According to RPBE, a lone Mo adatom on the W-alloyed Al(111) surface, with W in 25% of top-layer sites (remark: not checked against measurements; the adatom is partly embedded, or the surface buckles under it; the added element's arrangement is assumed) has a lowest hopping diffusion barrier of 2.189 eV and an exchange-mechanism migration barrier of the adatom at the surface of 0.845 eV. At the PBEsol level, a single Sn atom adsorbed on the Cl-passivated Si(100)-2×1 surface with one Cl per dimer atom (remark: the same calculation in r2SCAN+rVV10 missed its lab check on barriers; the adatom is metastable, as it's lower once it enters or rearranges the surface) shows a lowest hopping diffusion barrier of 0.967 eV and a second-lowest directional hopping barrier for surface diffusion of 1.008 eV. According to RPBE, a single Sn adatom on the Ta(110) surface (remark: the same calculation in r2SCAN+rVV10 missed its lab check on barriers) has a lowest hopping diffusion barrier of 0.210 eV. According to PBEsol, a single Ag adatom on the Os(0001) surface (remark: the same calculation in r2SCAN+rVV10 missed its lab check on barriers) has a lowest hopping diffusion barrier of 0.093 eV. According to r²SCAN+rVV10, a single Ta adatom on Ru(0001) under 1.5% of biaxial tension (remark: not checked against measurements) has a lowest hopping diffusion barrier of 0.540 eV. At the HSE06//r²SCAN+rVV10 level, a single Re adatom on monolayer 1T-ZrS2 (remark: the same calculation in r2SCAN+rVV10 missed its lab check on barriers) shows a lowest hopping diffusion barrier of 0.786 eV. According to RPBE, a single Mn adatom on the Ag(100) surface (remark: the same calculation in r2SCAN+rVV10 missed its lab check on barriers) has a lowest hopping diffusion barrier of 0.462 eV and an exchange-mechanism migration barrier of the adatom at the surface of 0.333 eV. According to rev-vdW-DF2, a single N adatom on bare RuO2(110) (remark: the same calculation in r2SCAN+rVV10 missed its lab check on barriers; the search for paths was incomplete; the adatom is metastable, as it's lower once it enters or rearranges the surface; a saddle lies slightly off the traced path) has a lowest hopping diffusion barrier of 1.253 eV and a second-lowest directional hopping barrier for surface diffusion of 1.298 eV. At the PBEsol level, a single P adatom on Rh(100) (remark: the same calculation in r2SCAN+rVV10 missed its lab check on barriers) shows a lowest hopping diffusion barrier of 1.466 eV. According to rev-vdW-DF2, a single In adatom on the uncovered anatase TiO$_{2}$(101) surface (remark: the same calculation in r2SCAN+rVV10 missed its lab check on barriers) has a lowest hopping diffusion barrier of 0.350 eV and a second-lowest directional hopping barrier for surface diffusion of 0.781 eV. According to PBEsol, a single Nb adatom on the W(211) surface (remark: the same calculation in r2SCAN+rVV10 missed its lab check on barriers) has a lowest hopping diffusion barrier of 0.659 eV, a second-lowest directional hopping barrier for surface diffusion of 3.055 eV and an exchange-mechanism migration barrier of the adatom at the surface of 1.983 eV. At the r²SCAN+rVV10 level, a single Mn adatom on Ir(111) under 3% of biaxial tension (remark: not checked against measurements; the program warned about an electronic state) shows a lowest hopping diffusion barrier of 0.221 eV. At the rev-vdW-DF2 level, a single Mn adatom on monolayer h-BN (remark: the same calculation in r2SCAN+rVV10 missed its lab check on barriers; a closer site of lower spin may have been missed) shows a lowest hopping diffusion barrier of 0.001 eV. At the PBEsol level, a single Re adatom on the Cu(100) surface (remark: the same calculation in r2SCAN+rVV10 missed its lab check on barriers; functionals disagree on its spin) shows a lowest hopping diffusion barrier of 0.901 eV and an exchange-mechanism migration barrier of the adatom at the surface of 0.530 eV. At the HSE06//r²SCAN+rVV10 level, a single silicon adatom supported on monolayer PtS$_{2}$ in the 1T phase (remark: the same calculation in r2SCAN+rVV10 missed its lab check on barriers) shows a lowest hopping diffusion barrier of 0.193 eV. At the PBEsol level, a single Ti adatom on the Mg(0001) surface (remark: the same calculation in r2SCAN+rVV10 missed its lab check on barriers) shows a lowest hopping diffusion barrier of 0.040 eV. According to r²SCAN+rVV10, a single Y adatom on the Pt(100) surface (remark: this method missed its lab check on barriers) has a lowest hopping diffusion barrier of 0.887 eV and an exchange-mechanism migration barrier of the adatom at the surface of 0.880 eV. At the rev-vdW-DF2 level, an isolated Ru adatom on single-layer MoSe$_{2}$ (remark: the same calculation in r2SCAN+rVV10 missed its lab check on barriers) shows a lowest hopping diffusion barrier of 1.037 eV. According to rev-vdW-DF2, an isolated Re adatom on single-layer MoTe$_{2}$ (remark: the same calculation in r2SCAN+rVV10 missed its lab check on barriers; the adatom is metastable, as it's lower once it enters or rearranges the surface; it may sink or react before it hops; assumes that the spin changes freely along the path) has a lowest hopping diffusion barrier of 0.930 eV. According to rev-vdW-DF2, an isolated Pb adatom on single-layer WS$_{2}$ (remark: the same calculation in r2SCAN+rVV10 missed its lab check on barriers) has a lowest hopping diffusion barrier of 0.227 eV. At the RPBE level, a single Zn adatom on the Au(111) surface (remark: the same calculation in r2SCAN+rVV10 missed its lab check on barriers) shows a lowest hopping diffusion barrier of 0.080 eV and an exchange-mechanism migration barrier of the adatom at the surface of 0.315 eV. At the PBEsol level, an isolated Ga adatom on the bare GaAs(110) surface (remark: the same calculation in r2SCAN+rVV10 missed its lab check on barriers) shows a lowest hopping diffusion barrier of 0.234 eV and a second-lowest directional hopping barrier for surface diffusion of 0.532 eV. According to PBEsol, a single Mn adatom on monolayer 1T-SnS2 (remark: the same calculation in r2SCAN+rVV10 missed its lab check on barriers; a closer site of lower spin may have been missed) has a lowest hopping diffusion barrier of 1.105 eV. At the rev-vdW-DF2 level, an isolated Ge adatom on the bare TiC(100) surface (remark: the same calculation in r2SCAN+rVV10 missed its lab check on barriers) shows a lowest hopping diffusion barrier of 0.139 eV.